First-principles data

orthorhombic Cs3V2CrF12 (Amm2); PBEsol; formation energy per atom: -2.85 eV/atom
monoclinic HfTaGe2Si2 (C2); MACE-MPA-0 (machine-learned potential); formation energy per atom: -0.37 eV/atom
hexagonal TiCo6Ge6 (P6/mmm); PBEsol; formation energy per atom: -0.38 eV/atom
rhombohedral Cr2AlNbTe6 (R3); LAK (remark: doubtful: it includes the strain energy of another functional's geometry); formation energy per atom: -0.23 eV/atom
monoclinic ordered Sc0.6Al0.4N (C2/m); PBEsol; formation energy per atom: -1.72 eV/atom
rhombohedral GeSb2Te4 (R3m); r2SCAN+rVV10 (remark: doubtful: it includes the strain energy of another functional's geometry); formation energy per atom: -0.08 eV/atom; vs lab value: GeSb2Te4 (phase not stated): formation enthalpy = -92 kJ/mol
tetragonal Sr2RuNbO6 (I4/m); SCAN (remark: doubtful: it includes the strain energy of another functional's geometry); formation energy per atom: -2.77 eV/atom
tetragonal SrPd2As2 (P4/nmm); SCAN (remark: doubtful: it includes the strain energy of another functional's geometry); formation energy per atom: -0.88 eV/atom
tetragonal La2ScAlO6 (P4/mmm); PBE (remark: doubtful: it includes the strain energy of another functional's geometry); formation energy per atom: -3.30 eV/atom
tetragonal CuNa2SbI6 (P4/m); PBEsol; formation energy per atom: -0.73 eV/atom
In3Al3PSb5 (P3m1); LDA; formation energy per atom: -0.10 eV/atom
tetragonal Au2PbGeSe4 (I-4); PBE (remark: doubtful: it includes the strain energy of another functional's geometry); formation energy per atom: -0.12 eV/atom